Simulation summary

Task: estimate the r²SCAN result for Ni₂PtSi (P4/mmm, No. 123).
Answer: Im ε_inter at ħω = 0.5 eV 19, Im ε_inter at ħω = 0.75 eV 21, Im ε_inter at ħω = 1 eV 31, Im ε_inter at ħω = 1.25 eV 47, Im ε_inter at ħω = 1.5 eV 53 and Im ε_inter at ħω = 2 eV 38

Task: estimate the r²SCAN result for Ti₄GaC₂ (Cmcm, No. 63).
Answer: Im ε_inter at ħω = 3 eV 15 and Im ε_inter at ħω = 5 eV 10

Q: What does r²SCAN give for Sc₂MgRh (Immm, No. 71)?
A: The Im ε_inter at ħω = 0.5 eV is 46, the Im ε_inter at ħω = 0.75 eV is 35, the Im ε_inter at ħω = 1 eV is 29, the Im ε_inter at ħω = 1.25 eV is 27, the Im ε_inter at ħω = 1.5 eV is 21 and the Im ε_inter at ħω = 2 eV is 23.

Q: What does r²SCAN give for La₂Mg₆Ag (C2/m, No. 12)?
A: The Im ε_inter at ħω = 0.5 eV is 68, the Im ε_inter at ħω = 0.75 eV is 55, the Im ε_inter at ħω = 1 eV is 37, the Im ε_inter at ħω = 1.25 eV is 31, the Im ε_inter at ħω = 1.5 eV is 27 and the Im ε_inter at ħω = 2 eV is 18.

Task: estimate the r²SCAN result for PdCu2 (I4/mmm).
Answer: Im ε_inter at ħω = 3 eV 9.2 and Im ε_inter at ħω = 5 eV 5.0

Task: estimate the r²SCAN result for HfFeSb (F4̄3m, No. 216).
Answer: Im ε_inter at ħω = 3 eV 16 and Im ε_inter at ħω = 5 eV 13

Task: estimate the r²SCAN result for Zr6RhZn5 (Immm).
Answer: Im ε_inter at ħω = 0.5 eV 72, Im ε_inter at ħω = 0.75 eV 50, Im ε_inter at ħω = 1 eV 41, Im ε_inter at ħω = 1.25 eV 31, Im ε_inter at ħω = 1.5 eV 25 and Im ε_inter at ħω = 2 eV 24

Q: What does r²SCAN give for Sr₃Ir₂Ge₃ (Cmcm, No. 63)?
A: The Im ε_inter at ħω = 0.5 eV is 74, the Im ε_inter at ħω = 0.75 eV is 42, the Im ε_inter at ħω = 1 eV is 20, the Im ε_inter at ħω = 1.25 eV is 14, the Im ε_inter at ħω = 1.5 eV is 11 and the Im ε_inter at ħω = 2 eV is 11.

Task: estimate the r2SCAN+rVV10 result for AgNb₂Se₂S₄ (C2/m, No. 12).
Answer: Im ε_inter at ħω = 3 eV 7.0 and Im ε_inter at ħω = 5 eV 12

Q: What does r²SCAN give for BaCu2Si (Pmmn)?
A: The Im ε_inter at ħω = 3 eV is 8.5 and the Im ε_inter at ħω = 5 eV is 5.8.

Task: estimate the r2SCAN+rVV10 result for BaGaBi₂ (P4/mmm, No. 123).
Answer: Im ε_inter at ħω = 3 eV 6.8 and Im ε_inter at ħω = 5 eV 4.8

Q: What does r²SCAN give for Co₂AuS₄ (Fd3̄m, No. 227)?
A: The Im ε_inter at ħω = 3 eV is 10 and the Im ε_inter at ħω = 5 eV is 4.1.